Computed values

Task: estimate the ωB97M(2)//PBE0-D3(BJ) result for the gas-phase reaction ZnI2 + HF → ZnFI + HI (remark: not checked against measurements).
Answer: 298 K reaction enthalpy 84.5 kJ mol⁻¹